DFT results

Crystal & Symmetry & System & Functional & Remark & Result \\
\hline
Zr–CH$_{3}$CH(CH$_{2}$)CH$_{3}$ bond cleavage in Zr(CH$_{3}$CH(CH$_{2}$)CH$_{3}$)Cl$_{3}$* to ZrCl$_{3}$* + CH$_{3}$CH(CH$_{2}$)CH$_{3}$* on the Al-terminated (110) surface of D023-ZrAl$_{3}$ & - & - & RPBE//rev-vdW-DF2 & this method puts whole depositions too far uphill & reaction energy (each species adsorbed separately) 0.06 eV \\
dissociative step Si$_{2}$H$_{6}$* → 2 SiH$_{3}$* on the Si-terminated Mo$_{3}$Si(110) slab precovered to 5.9 I nm⁻² & - & periodic surface cell of 1.35 square nanometres & r²SCAN+rVV10//rev-vdW-DF2 & the same calculation in rev-vdW-DF2 missed its lab check on clean surfaces' barriers; the layer rearranges into a higher form than its reference, and a lower one may exist & energy of the transition state relative to the gas-phase reactant 1.68 eV \\
TaSi$_{2}$ & No. 180 & C40 structure, (11$\bar{2}$0)[0001] shear, all other stress components relaxed & DFT-r2SCAN & - & strain normal to the plane (at 19.2% shear strain) 1.4 %; strain normal to the plane (at 20.2% shear strain) 1.4 %; strain normal to the plane (at 20.6% shear strain) 1.5 %; strain normal to the plane (at 21% shear strain) 1.5 %; strain normal to the plane (at 21.4% shear strain) 1.5 %; strain normal to the plane (at 21.9% shear strain) 1.4 % \\
In-Ga-Zn oxide (amorphous, 2:1:3 metal atomic ratio) & - & Ga atom (bonded to 4 O at 1.82 to 1.90 Å) (the lower in coupling of 2 such), undefected host, quenched structure no. 7 & DFT-r2SCAN & such values missed their lab check; a learned potential made the glass & quadrupole coupling C_Q of ⁷¹Ga -14.4 MHz; field-gradient asymmetry η 0.22 \\
a-SiO$_{2}$ terminated by OH at an areal density of 4.1 nm⁻² & - & band of the bend of OH bonded to Si (the highest in wavenumber of 3 such; one mode per cell) at the reacting site before the step O-H* + SiMe3(NC4H8) → O-SiMe2(NC4H8)* + CH4, slab model with a cell area of 1.5 nm² & r²SCAN+rVV10 & such values missed their lab check in r2SCAN+rVV10; one small patch, and a learned potential made the glass & harmonic wavenumber 1073 cm-1; harmonic wavenumber with D in place of H 827 cm-1 \\
reaction Hf(HN(CH3)2)(N(CH3)2)2CpN* → Hf(N(CH3)2)2CpN* + HN(CH3)2* on Hf/N-terminated HfN(100) & - & - & rev-vdW-DF2 & the barrier may be far too high, as the path may not begin at the reactant's lowest pose & Hf-N distance in the transition state (breaking bond) 3.12 Å; magnitude of the transition state's imaginary frequency (rigid slab) 49 cm-1; net Bader charge on the adsorbate in the transition state -1.27 e; zero-point correction to the forward barrier -0.04 eV \\
zinc-blende CdTe & - & $\mathrm{Ge_{Cd}}$ & DFT-HSE06 & - & emission width at 300 K (electron capture at charge +1) 0.30 eV \\
YAl3N4 & Cm & Be on Al's site, an ordered alloy, on the 2a site with 4 N neighbours at a mean 1.92 Å & DD-RSH-CAM & this charge state isn't settled & distance from the Be atom to its nearest neighbour, N (charge -1) 1.65 Å; displacement of the Be atom from the lattice site (charge -1) 1.09 Å \\
(CH3)2NNH2* → N(CH3)2* + NH2* on CH2CHCH2-precovered Ru(0001) (2.9 CH2CHCH2/nm²) & - & surface cell area 1.02 nm² & r²SCAN+rVV10//rev-vdW-DF2 & the same calculation in rev-vdW-DF2 missed its lab check on clean surfaces' barriers; any barrier to entering the layer is left out & energy of the transition state relative to the gas-phase reactant -0.83 eV \\
Re & No. 194 & freestanding (10$\bar{1}$1) thin film (t = 1.05 nm), thickness 10 atomic layers, two Re-terminated surfaces, each cut 0.35 Å above the underlying layer, T = 300 K, I ∥ [11$\bar{2}$$\bar{3}$] & DFT-r2SCAN & not checked against measurements & ballistic conductance per width 8.66 G₀/nm; ballistic conductance per cross-sectional area 0.637 ×10¹⁵ S/m²; ratio to the bulk's ballistic conductance per area 0.456; ratio to the bulk's conductivity (at the same constant relaxation time) 0.195 \\
In-Ga-O in the amorphous phase (In:Ga at. ratio 1:5) & - & Ga atom (bonded to 4 O at 1.80 to 1.88 Å) (the lower in coupling of 2 such), undefected host, quenched structure no. 4 & HSE06 on r²SCAN geometries & such values missed their lab check; a learned potential made the glass & quadrupole coupling C_Q of ⁷¹Ga 14.5 MHz \\
AlH(CH$_{3}$)$_{2}$(ads) → Al(CH$_{3}$)$_{2}$(ads) + H(ads) on Al-terminated RuAl(100) at an EtCp precoverage of 2.5 nm⁻² & - & periodic surface cell of 1.61 square nanometres & rev-vdW-DF2 & this method puts whole depositions too far uphill; the layer rearranges into a higher form than its reference, and a lower one may exist; an adsorbed state may be short-lived; the search may have missed a lower arrangement of the layer & reaction energy (each species adsorbed separately) 0.92 eV \\
a C dangling bond (backed by three Si) with added SH near the interface of Al2O3 on 4H-SiC(0001) & - & 1.1 Å into the 4H-SiC from interface 2, the C face, (000-1), of 4H-SiC against Al2O3 & DFT-HSE06 & one site in one model; the passivant doesn't stay bonded at the defect; the defect moves or rebonds away from this site; its depth differs with its charge & net spin moment (charge state -1) 1 μB; largest Hirshfeld spin of one atom, on C (charge state -1) 0.45 μB \\
a free-standing (010) film of 6 cation layers cut from polar orthorhombic (Pca21) ZrO2 & - & polar axis c, with 2 NH3 taken up on each face per 27 Å² cell & PBEsol on r²SCAN+rVV10 geometries & not checked against measurements; the bare film is only metastable & energy change from the bare film (per NH3 taken up, negative if favorable) -1.171 eV \\
ZrSiO$_{4}$ & No. 141 & ($\mathrm{Al_{Si}}$ + $\mathrm{H_{i}}$) complex, minimum-energy configuration at every charge state & DFT-HSE06 & not checked against measurements & change in formation energy at a hydrostatic volume change of -1.5% (charge 0) 118 meV; change in formation energy at a hydrostatic volume change of +1.5% (charge 0) -117 meV; change in formation energy at -2% biaxial strain in the (001) plane (charge 0) 128 meV; change in formation energy at +2% biaxial strain in the (001) plane (charge 0) -95 meV; change in formation energy at -1% strain under uniaxial stress along [100] in the most favourable orientation (charge 0) -4 meV; change in formation energy at +1% strain under uniaxial stress along [100] in the most favourable orientation (charge 0) -58 meV \\
diamond(111), with one H on each top C atom, after adsorbing 2.3 HF per nm² & - & reaction HF(g) → HF(surface, split or whole), in-plane supercell area: 0.88 nm2 & RPBE//r²SCAN+rVV10 & r2SCAN+rVV10 missed its lab check on metals; a rebuilt layer, which a real surface needn't reach & mean reaction energy (from zero up to this coverage) 1.40 eV; mean reaction energy (from 1.1 per nm² up to this coverage) -0.18 eV \\
aqueous oxidation of the Si-H bond of SiH(NH2)2-H (a cluster model of hydrogen-rich nitride or polysilazane) by peracetic acid & - & with 3 extra water molecules treated explicitly, 1 mol L⁻¹ etchant, oxidation via a multistep mechanism & ωB97M-V/SMD//B3LYP-D4 & this method missed its lab check & electronic energy of the reactant complex relative to the separated reactants -22.3 kJ/mol; electronic energy of the intermediate relative to the separated reactants (adduct) -88.4 kJ/mol; electronic energy of the second transition state relative to the separated reactants (H-O forms, Si-H breaks and O-O breaks) -25.7 kJ/mol; electronic energy of the product complex relative to the separated reactants -579.0 kJ/mol \\
unmodified NiAl (110) surface & - & ordered monolayer of the thiol C12H23F3S (R-SH → RS* + ½ H2, R = 12,12,12-trifluorododecyl) & optB88-vdW on rev-vdW-DF2 geometries & this kind of calculation missed its lab check & packing density with the lowest energy per molecule (out of 2.89, 3.46 and 4.33) 2.89 molecules/nm² \\
Y-doped Pbcn HfO$_{2}$ (6.25 cat.% Y) with compensating O vacancies on 1.56% of O sites & - & in-plane lattice fixed to the polar phase's (001) plane at -2% biaxial strain, most stable orientation of this phase, one Hf$_{30}$Y$_{2}$O$_{63}$ special quasirandom structure & DFT-r2SCAN & not checked against measurements & energy relative to the polar Pca21 film 15.7 meV per formula unit \\
bare θ-TaN(0001), ending in Ta & - & surface Ta atom (bonded to H and 3 N, and to C of the adsorbate; level with the adsorbate-free surface's top heavy atom; one of 2 alike) beside reacted EtSH (split into C2H5 (on Ta), S (on Ta) and H (on Ta)), coverage 1.12 per nm² & PBEsol ΔSCF on r²SCAN+rVV10 geometries & its lab check passed, but had no case like this; the surface is metastable, as it has a lower form; its calibration, in a metal, may not carry over; other products may be lower & core-level Ta 4f7/2 binding energy (from the Fermi level, calibrated to one measured line) 22.54 eV \\
Mo–ring bond cleavage in adsorbed Mo(cyclo[C(CHCH$_{3}$)CHCHCHCH]) on Mo(110), giving Mo* and cyclo[C(CHCH$_{3}$)CHCHCHCH]* & - & - & rev-vdW-DF2 & this method missed its lab check; an adsorbate's ring lies on the surface, and has nearly left its metal & activation barrier from the adsorbed reactant 0.18 eV \\
zinc-blende InP & - & interstitial lanthanum diffusion, path: the lowest for long-range travel, charge +3 & DFT-r2SCAN & - & migration barrier 0.83 eV \\
rutile TiO$_{2}$ & No. 136 & $\mathrm{Pt_{Ti}}$, charge -1, spin 1/2, about D2h symmetry, nucleus: Ti with 6 O at 1.91 to 2.01 Å, 2.95 Å from the atom with the most spin, mean of 2 alike & PBEsol on HSE06 geometries & not checked against measurements & quadrupole coupling eQVzz/h of ⁴⁷Ti 16.4 MHz \\
In-Ga-O in the amorphous phase (In:Ga at. ratio 3:1) & - & O atom (bonded to 4 In; 2.64 Å from the defect) at interstitial H (charge -1; as H on metal; nearest metals In at 1.8 Å, In at 1.9 Å, In at 3.0 Å, In at 3.1 Å and In at 3.1 Å) & LAK on r²SCAN geometries & such values missed their lab check; a learned potential made the glass; usually not the lowest form at this charge & quadrupole coupling C_Q of ¹⁷O -2.26 MHz \\